DFT results

| Formula | Space group | System | observed | Theory | Remark | Highest phonon wavenumber at q = 0 (without LO–TO splitting) [cm⁻¹] |
|---|---|---|---|---|---|---|
| TiV2C | Cmcm | - | - | PET-OMat-S (machine-learned potential) | without LO-TO splitting | 536 |
| Sn5GeSi3C | Cm | -4.5% biaxial strain in the (001) plane | - | DFT (PBEsol) | without LO-TO splitting | 562 |
| Al1 Ga2 N1 Sb2 | I4̄m2, no. 119 | - | - | HSE06 hybrid DFT | without LO-TO splitting | 687 |
| Ag2Ga2GeO6 | C2/m | at 3 GPa | - | DFT (PBEsol) | without LO-TO splitting | 666 |
| rutile tin(IV) oxide | P4₂/mnm, no. 136 | -1% biaxial strain in the (110) plane | unstrained SnO2 (rutile, P42/mnm): highest zone-centre phonon = 782 cm⁻¹ (single crystal, B2g) | r2SCAN meta-GGA | without LO-TO splitting | 786 |
| Nb2 Pt1 Ta2 | Cm, no. 8 | +1.2% uniaxial strain along [010] | - | SevenNet-l3i5 (machine-learned potential) | without LO-TO splitting | 180 |
| KZnP | P63/mmc | on the lattice of RbZnP | - | r2SCAN meta-GGA | without LO-TO splitting | 312 |
| Al1 As1 Ga2 P2 | Cm, no. 8 | - | - | DFT (PBEsol) | without LO-TO splitting | 429 |
| C5 Si2 Ta2 Ti1 | P3m1, no. 156 | - | - | PET-MAD-S 1.6 (machine-learned potential) | without LO-TO splitting | 828 |
| Au2B | Pnnm | - | - | DFT (PBEsol) | without LO-TO splitting | 545 |
| NaFeO3 | R-3 | - | - | DFT (PBEsol) | without LO-TO splitting | 660 |
| nickel disilicide | Fm3̄m, no. 225 | +2% uniaxial strain along [110] | - | MACE-MPA-0 (machine-learned potential) | without LO-TO splitting | 277 |
| Al1 In2 Sb3 | P3m1, no. 156 | - | - | PET-MAD-S 1.6+D3(BJ) (machine-learned potential) | without LO-TO splitting | 315 |
| Pb4 S3 Se2 Sn1 | Imm2, no. 44 | -1% biaxial strain in the (100) plane | - | DFT (PBEsol) | without LO-TO splitting | 219 |
| MgAgInAl | Cm | - | - | MACE-MPA-0 (machine-learned potential) | without LO-TO splitting | 226 |
| N1 Ru1 W1 | Imma, no. 74 | - | - | DFT (PBEsol) | without LO-TO splitting | 511 |
| Al2 B2 Ga1 N5 | Cm, no. 8 | +5.4% shear strain between [001] and [010] | - | PET-MAD-S 1.6 (machine-learned potential) | without LO-TO splitting | 1020 |
| Al1 In2 N1 P2 | Cm, no. 8 | - | - | r2SCAN meta-GGA | without LO-TO splitting | 676 |
| Pt3 Si3 Ti2 Zr1 | P3m1, no. 156 | +2% biaxial strain in the (0001) plane | - | r2SCAN meta-GGA | without LO-TO splitting | 337 |
| Fr1 O4 Ta1 Tl2 | I4̄2m, no. 121 | - | - | HSE06 hybrid DFT | without LO-TO splitting | 836 |
| Ga2 Ir2 Mg1 Y1 | P3̄m1, no. 164 | - | - | HSE12s | without LO-TO splitting | 316 |
| MoPt3Al2 | P4/mmm | - | - | BEEF-vdW | without LO-TO splitting | 329 |
| Mg6HgSe3Te4 | R3m | - | - | DFT (PBEsol) | without LO-TO splitting | 307 |
| BaGeTeO6 | P-6c2 | - | - | DFT (PBEsol) | without LO-TO splitting | 708 |